| crystal | case | theory | remark | result |
|---|---|---|---|---|
| bare monoclinic HfO2(001) | O atom (bonded to C and Si, and to 2 Hf of the surface) of intact adsorbed Si(OEt)4, coverage 0.95 per nm² | r²SCAN ΔSCF on r²SCAN+rVV10 geometries | its lab check passed, but had no case like this; the surface is metastable, as it has a lower form; partly dissociated, with a bond stretched by over 18%; at best metastable, as a reacted form is lower | E$_{B}$(O 1s) (adsorbate-free surface E$_{vac}$ = 0, calibrated to one experimental line) 537.61 eV; binding energy offset of the oxygen 1s photoemission peak from the substrate's own peak 1.57 eV; initial-state contribution to the O 1s core-level shift relative to the substrate peak 1.03 eV; core-hole screening contribution to the O 1s BE shift relative to the substrate signal 0.54 eV |
| hydroxylated α-cristobalite SiO$_{2}$(101) (single silanols, 4.9 OH/nm²) | band of the O-H stretch of hydrogen-bonded OH bonded to Si (one mode per cell) at the reacting site before the step O-Ru(C5H5)* + H2O + H2O → O-Ru(OH)* + CpH + H2O (earlier: RuCp2 binds at O-H and loses Cp as CpH), simulation cell of 1.6 nm² | r²SCAN+rVV10 | - | bond length averaged over the stretching bonds 0.977 Å; Cartesian force constant of the bonded pair projected onto the bond axis 43.5 eV/Å²; hydrogen-bonded H···O separation 2.10 Å |